Relaxed structures from a DFT study of the ligand transfer F* + Hacac → acac* + HF, which hands acac to a top Y atom (originally bonded to 8 F) on YF3(010)

They can include metastable forms and reference structures, such as a clean host or a free molecule. Learned potentials proposed many of the starting structures, and made any amorphous part.

A slab (C5F108H8O2Y36), relaxed in r2SCAN+rVV10 with the first 36 atoms held:
159
Lattice="13.0249 0 0 4.3416 12.7437 0 0 0 27.5" pbc="T T F"
F 1.567 1.014 6
F 5.909 1.014 6
F 10.25 1.014 6
F 4.946 4.2 6
F 9.287 4.2 6
F 13.629 4.2 6
F 5.909 7.386 6
F 10.25 7.386 6
F 14.592 7.386 6
F 4.946 10.572 6
F 9.287 10.572 6
F 13.629 10.572 6
F 3.89 0.137 7.216
F 8.231 0.137 7.216
F 12.573 0.137 7.216
F 2.623 3.323 7.216
F 6.965 3.323 7.216
F 11.306 3.323 7.216
F 3.889 6.509 7.216
F 8.231 6.509 7.216
F 12.573 6.509 7.216
F 6.965 9.695 7.216
F 11.306 9.695 7.216
F 15.648 9.695 7.216
Y 4.694 2.387 7.258
Y 9.035 2.386 7.258
Y 13.377 2.387 7.258
Y 6.161 5.572 7.258
Y 10.502 5.572 7.258
Y 14.844 5.572 7.258
Y 4.694 8.758 7.258
Y 9.035 8.758 7.258
Y 13.377 8.758 7.258
Y 6.161 11.944 7.258
Y 10.502 11.944 7.258
Y 14.844 11.944 7.258
F 1.618 1.058 8.572
F 5.961 1.058 8.569
F 10.305 1.058 8.572
F 4.896 4.242 8.57
F 9.237 4.245 8.573
F 13.577 4.243 8.578
F 5.96 7.428 8.571
F 10.3 7.424 8.578
F 14.646 7.432 8.569
F 4.894 10.616 8.571
F 9.233 10.616 8.57
F 13.578 10.612 8.571
F 3.817 2.141 9.386
F 8.162 2.146 9.386
F 12.507 2.143 9.402
F 2.699 5.331 9.382
F 7.035 5.326 9.393
F 11.375 5.325 9.407
F 3.824 8.517 9.387
F 8.156 8.516 9.385
F 12.502 8.505 9.396
F 7.029 11.703 9.392
F 11.376 11.694 9.382
F 15.72 11.701 9.392
Y 2.454 0.839 10.689
Y 6.804 0.827 10.672
Y 11.149 0.834 10.688
F 6.136 3.046 10.689
F 10.48 3.043 10.691
F 1.797 3.05 10.694
Y 4.054 4.017 10.676
Y 8.405 4.024 10.692
Y 12.729 4.018 10.711
F 4.72 6.236 10.683
F 9.056 6.237 10.688
F 13.409 6.231 10.696
Y 2.465 7.211 10.67
Y 6.804 7.203 10.68
Y 11.14 7.189 10.713
F 6.138 9.422 10.689
F 10.472 9.409 10.688
F 14.824 9.421 10.682
Y 4.053 10.394 10.683
Y 8.391 10.391 10.676
Y 12.731 10.383 10.679
F 4.719 12.607 10.689
F 9.059 12.601 10.676
F 13.403 12.597 10.68
F 3.832 2.135 11.965
F 8.167 2.13 11.955
F 12.501 2.138 12.004
F 2.685 5.332 11.955
F 7.036 5.329 11.981
F 11.386 5.325 12.013
F 3.833 8.516 11.974
F 8.17 8.507 11.968
F 12.501 8.514 11.981
F 7.031 11.706 11.977
F 11.369 11.686 11.962
F 15.725 11.699 11.983
F 5.964 1.042 12.783
F 10.301 1.043 12.796
F 1.61 1.06 12.824
F 9.239 4.245 12.809
F 13.577 4.23 12.831
F 4.872 4.268 12.791
F 5.977 7.432 12.802
F 10.308 7.411 12.84
F 14.662 7.452 12.788
F 4.891 10.625 12.803
F 9.224 10.617 12.79
F 13.583 10.61 12.795
F 3.895 0.134 14.147
F 8.213 0.104 14.12
Y 4.707 2.387 14.087
Y 8.992 2.363 14.075
F 2.658 3.294 14.119
F 6.91 3.289 14.081
Y 6.173 5.568 14.108
Y 14.885 5.586 14.066
F 3.911 6.519 14.14
Y 4.705 8.763 14.105
Y 9.026 8.759 14.094
Y 13.376 8.756 14.098
F 6.957 9.696 14.141
F 11.312 9.711 14.15
Y 6.168 11.944 14.106
Y 10.494 11.936 14.097
Y 14.842 11.94 14.11
F 12.573 0.139 14.196
Y 13.373 2.384 14.174
F 11.283 3.305 14.161
Y 10.501 5.563 14.242
F 8.23 6.511 14.19
F 12.584 6.546 14.161
F 15.66 9.697 14.16
F 9.115 4.131 15.341
F 1.606 0.999 15.408
F 5.913 1.008 15.366
F 10.174 0.988 15.367
F 4.959 4.202 15.373
F 13.809 4.24 15.378
F 5.906 7.387 15.378
F 14.61 7.388 15.377
F 10.209 7.469 15.415
F 4.963 10.572 15.385
F 9.277 10.571 15.368
F 13.639 10.557 15.382
H 11.654 3.386 16.288
O 11.389 4.966 16.366
O 12.174 2.579 16.602
H 13.094 7.074 17.258
C 12.045 5.269 17.4
H 11.347 7.281 17.439
H 1.304 1.537 17.677
C 12.783 2.964 17.719
C 12.203 6.701 17.778
C 12.687 4.256 18.167
C 13.568 1.898 18.375
H 12.918 1.048 18.594
H 12.369 6.822 18.847
H 13.204 4.531 19.075
H 1.012 2.252 19.289
